Simulation summary

According to B2GP-PLYP-D3(BJ)//ωB97X-D3(BJ), the gas-phase dissociative electron attachment e⁻ + InH3(PH3) → InH2(PH3)⁻ + H (remark: not checked against measurements) has a thermochemical threshold energy at 0 K of 1.88 eV.

According to r2SCAN-D4//ωB97X-D3(BJ), dissociative electron attachment to gas-phase HOCl yielding H⁻ and ClO (remark: not checked against measurements) has a thermochemical threshold energy at 0 K of 3.08 eV.